Simulation summary

## bixbyite indium(III) oxide (Ia-3, No. 206), substitutional silicon impurity at the indium site paired with a substitutional nitrogen impurity at the oxygen site (SiIn–NO), S = 1/2 center of charge +3 and roughly C1 symmetry, on the In site coordinated by 6 O at 2.19 Å on average
HSE06 hybrid DFT results
total net spin on indium atoms: 0.02 electrons
total net spin on nitrogen atoms: 0.72 electrons
total net spin on oxygen atoms: 0.27 electrons
total net spin on silicon atoms: 0.00 electrons